Crystal & Symmetry & Functional & Formation energy per atom [eV per atom] \\
\hline
LiAgPbO3 & C2/m & r2SCAN meta-GGA & -1.05 \\